Computed values

Ga on C's site in C (Fd-3m) (charge -1) was studied in r2SCAN meta-GGA, where its Ga self-force constant (same in all directions) equals 45.2 eV/Å².
Within r2SCAN meta-GGA, a Ga(Mg) center in magnesium oxide (Fm-3m, #225) (net charge +1 e) is found to have a Ga self-force constant (same in all directions) of 16.8 eV/Å².
Within DFT (PBEsol), a Ga(Si) center in diamond cubic silicon (Fd-3m, #227) (net charge -1 e) is found to have a Ga self-force constant (same in all directions) of 10.8 eV/Å².
A Ga(Sn) center in rutile tin dioxide (net charge -1 e) was studied in DFT (PBEsol), where its smallest eigenvalue of the on-site force-constant matrix of Ga equals 10.2 eV/Å², its intermediate principal value of the onsite force-constant tensor Φ_ii of the gallium atom equals 10.4 eV/Å² and its maximum principal value of the onsite force-constant tensor Φ_ii of the gallium atom equals 17.2 eV/Å².
A Ga(C) center in 3C-silicon carbide (q = +2, 3 unpaired spins) was studied in HSE06 hybrid DFT (remark: its small supercell probably lowers the symmetry; from a small supercell, whose images affect the defect strongly), where its smallest eigenvalue of the on-site force-constant matrix of Ga equals 15.6 eV/Å², its intermediate principal value of the onsite force-constant tensor Φ_ii of the gallium atom equals 15.6 eV/Å² and its maximum principal value of the onsite force-constant tensor Φ_ii of the gallium atom equals 15.7 eV/Å².